With MACE-MPA-0 (machine-learned potential), we obtain for the (11-20) facet of CaHgSn (P63mc) (d_slab = 9.6 Å) a surface energy per unit area of 0.65 J/m2.

With DFT-HSE06, we obtain for Zr2Ta2MoC5 (C2/m) a density of states within about 0.4 eV of the Fermi energy of 0.221 states/eV per atom.

With DFT-PBEsol, we obtain for BaSrNiF6 (P3m1) an arithmetic mean of the Voigt and Reuss shear moduli of 32.27 GPa, a modulus of elasticity (Hill average) of 85.61 GPa, a maximum phonon frequency at Γ (simulation cell) of 469.6 cm^-1, a highest spin moment of any atom of 1.656 μB, a Hill-averaged Poisson ratio of 0.326 and a polycrystalline P-wave velocity of 4.755 km/s.

With DFT-r2SCAN, we obtain for Cd replacing Ga (site 2 of 2) in ordered In0.6Ga0.4As0.2Sb0.8 (C2) (1 in every 6 substituted) a substitution energy of 0.59 eV.

With r²SCAN+rVV10, we obtain for Ge replacing Pb (6-fold site) in tetragonal Pb3O4 (1 in every 12 substituted) a substitution energy of -2.23 eV.

Calculations on the (11-20) facet of Ca5Mg (P-6m2) (d_slab = 5.7 Å) with DFT-PBEsol yield a density of states within about 0.2 eV of the Fermi energy of 1.447 states/eV per atom.

Calculations on MgNbOsGa (F-43m) with HISS+SOC yield a calculated energy gap of 1.03 eV.

With DFT-PBEsol, we obtain for a neutral vacancy on the W sublattice (next to 4 Mo and 4 W) in W5Mo2 (R-3m) (28-atom simulation cell) a density of states within about 0.4 eV of the Fermi energy of 0.525 states/eV per atom.

With SevenNet-l3i5+D3(BJ) (machine-learned potential), we obtain for Ga6Se5S (Cm) (remark: without LO-TO splitting) a top zone-centre optical mode of 296 cm^-1.

Calculations on a neutral vacancy on the Ir sublattice (site 1 of 2) in Mo12Ir2PtAl (Pmm2) (32-atom supercell, referenced to the pure elements) with DFT-r2SCAN yield a defect formation energy of 3.26 eV.

Calculations on Sc5Ni2Sn (Fmmm) with SCAN+rVV10 yield a density of states within about 0.4 eV of the Fermi energy of 1.103 states/eV per atom.

Calculations on the (0 0 1) facet of Pd5AuIn6 (P2/m) (d_slab = 14.0 Å) with DFT-PBEsol yield a surface energy per unit area of 0.88 J/m2.